DFT results

Crystal	System	Method	Remark	Result
cation–anion codoped Pca2₁ ZrO2 (Al on 3.12% of cation sites, F on 1.56% of anion sites)	zero external stress, single Zr31AlO63F SQS cell, concerted ferroelectric switching by O migration across the cation layers via Pbcm	DFT-PBEsol	not checked against measurements	switching barrier 128.9 meV per formula unit; energy of the reversed state relative to the start, with the dopants left in place 0.1 meV per formula unit; spontaneous polarization (half the charge switched along c) 68.5 μC/cm²
clean (110) surface of molybdenum	bis(ethylcyclopentadienyl)ruthenium adsorbed on a full inhibitor layer of ethanol (bound by EtOH → C2H5O* + ½ H2; 5.9 per nm²), 1.54 nm² supercell	transition-state theory on rev-vdW-DF2//r2SCAN+rVV10	not checked against measurements; with estimated vibrations	log10 of the rate constant of molecular desorption in s⁻¹ (150 °C) 12.6
gas-phase reaction GaMe2I → GaMe2 + I	-	ωB97M(2)//PBE0-D3(BJ)	not checked against measurements	bond dissociation enthalpy at 298 K 334.2 kJ/mol
amorphous InGaZnO_x (In/Ga/Zn molar ratio 2/1/1)	O atom (bonded to 3 In and 1 Ga; 2.73 Å from the defect) at an O vacancy (charge 0; the missing O was bonded to 1 In and 2 Ga; nearest metals Ga at 1.6 Å, Ga at 1.6 Å, In at 2.1 Å, Zn at 3.2 Å and In at 3.2 Å)	DFT-r2SCAN	such values missed their lab check; a learned potential made the glass	quadrupole coupling C_Q of ¹⁷O -3.26 MHz; field-gradient asymmetry η 0.88